{"formula": "α-cristobalite SiO2(101) surface with 4.9 single silanol groups per nm²", "case": "surface O atom (bonded to H and Si, and to La of the adsorbate; level with the adsorbate-free surface's top heavy atom) beside the adsorbed product of the step La-O-H* + Hf(NMe2)4 → La-O-Hf(NMe2)3* + HNMe2 (earlier: LaCp3 binds at O-H and loses Cp as CpH, then H2O replaces the grafted group's Cp with OH, releasing CpH (twice)), adsorption density 0.61 nm⁻²", "xc": "r²SCAN on r²SCAN+rVV10 geometries", "remark": "the product may have lower forms", "atoms-in-molecules (AIM) charge on O in the ground state [e]": -1.48, "final-state partial charge on O from Bader analysis, including the charge of the core hole [e]": -0.89}